DFT results

an isolated pair of neutral Si and Se atoms (lowest electronic state found, relative to the separate atoms) was studied in scalar-relativistic LDA (remark: not checked against measurements), where its interaction energy at a separation of 1.8 Å equals -5.432 eV and its interaction energy at a separation of 2 Å equals -6.631 eV.